{"compound": "RbGd2MnO5", "space_group": "P4/mbm", "method": "PBE", "calculated bandgap energy [eV]": 0.95}
{"compound": "UAuGe", "space_group": "P6_3/mmc", "method": "r2SCAN", "calculated bandgap energy [eV]": 0.00}
{"compound": "Ra2MgWO6", "space_group": "Fm-3m", "method": "HSE06", "calculated bandgap energy [eV]": 4.37}
{"compound": "RbCdSb", "space_group": "P-6m2", "system": "start: HSE06", "method": "GW (G0W0 from HSE06)", "calculated bandgap energy [eV]": 0.76}
{"compound": "RbYTe4", "space_group": "P4/nbm", "method": "HSE06", "calculated bandgap energy [eV]": 0.69}
{"compound": "YMn2O4", "space_group": "P2_1/m", "method": "r2SCAN", "calculated bandgap energy [eV]": 0.00}
{"compound": "KAg3ZrTe4", "space_group": "P-43m", "method": "r2SCAN+rVV10", "calculated bandgap energy [eV]": 1.83}
{"compound": "Cd(OH)F·H2O", "space_group": "Cm", "method": "r2SCAN+D4", "calculated bandgap energy [eV]": 3.23}
{"compound": "FeThI5Br", "space_group": "P1", "method": "r2SCAN+U+rVV10", "calculated bandgap energy [eV]": 2.34}
{"compound": "MnSb2Te4", "space_group": "R-3m", "method": "HSE06", "calculated bandgap energy [eV]": 0.70}
{"compound": "Na2Cd(SO4)2·2H2O", "space_group": "P2_1/c", "method": "evGW0", "calculated bandgap energy [eV]": 8.28}
{"compound": "PdPt2Cl6", "space_group": "C2/m", "method": "HSE06", "calculated bandgap energy [eV]": 1.86}
{"compound": "VF3", "space_group": "P6/mmm", "method": "r2SCAN+U", "calculated bandgap energy [eV]": 1.38}
{"compound": "Na3LiIrO4", "space_group": "P-1", "method": "r2SCAN", "calculated bandgap energy [eV]": 1.10}
{"compound": "YWO4Br", "space_group": "C2/m", "method": "HSE06", "calculated bandgap energy [eV]": 3.35}
{"compound": "indium thiobromide (InSBr)", "space_group": "P2_1/c", "method": "GW (G0W0 from r2SCAN)", "calculated bandgap energy [eV]": 3.81}